KTaB2O6 in Cm
functional: r2SCAN
theoretical band-gap energy: 4.3 eV

Sr2FeO5C in Amm2, #38
functional: r²SCAN+U
crystallographic density Dx: 4.36 g/cm^3
formation energy ΔEcp relative to the most competing phases: 95 meV per atom

Cu3OCl4 in P2/c, #13
functional: rev-vdW-DF2
mean atomic volume: 23 Å³/atom

K2PtC2 in P63/mmc
functional: r2SCAN
bulk modulus: 45 GPa

Sn3Au2Mg in Pn-3m, #224, (111)-oriented surface
functional: RPBE
dissociative adsorption barrier of gas-phase H2 (RPBE): 1.23 eV
H2 dissociation TS energy (RPBE): 1.23 eV
dissociative chemisorption energy of H2 with fragments on neighbouring sites at the RPBE level: 1.08 eV

Sr2VMoO6 in Fm-3m
functional: r2SCAN
crystallographic density Dx: 5.77 g/cm^3
formation energy ΔEcp relative to the most competing phases: -5 meV per atom
atomization energy per atom: 5.96 eV atom⁻¹
DOS at the Fermi level: 0.15 per eV per atom

HoSeF in Pnma, #62
functional: r²SCAN+rVV10
shear modulus: 31 GPa
Young's modulus E: 83 GPa

NbTiTe2Se2 in P2/m, #10
functional: r²SCAN+rVV10
mean atomic volume: 25 Å³/atom